DFT results

crystal & space group & method & result \\
\hline
Co$_{8}$(IO$_{3}$)(SO$_{4}$)$_{7}$F & Cm & r2SCAN+U & max. atomic moment 2.62 Bohr magnetons; saturation magnetic polarisation J$_{s}$ 0.00 T; energy of the lowest non-ferromagnetic order relative to the ferromagnetic state -5.7 meV per magnetic atom \\
Cd$_{2}$ScTaO$_{6}$ & P2$_{1}$/c & DFT-r2SCAN & bulk elastic modulus 187 GPa \\
CaCu$_{3}$Ti$_{2}$Ta$_{2}$O$_{12}$ & Pn$\bar{3}$ & DFT-r2SCAN & V/N 10.6 Å³/atom \\
GaAlO$_{3}$ & R$\bar{3}$ & DFT-r2SCAN & hydrogenic donor ionization energy E$_{D}$ 43.5 meV; a$_{B}$* of a hydrogen-like donor 13.9 angstrom; ε$_{static}$ (point-charge screening) 11.8 \\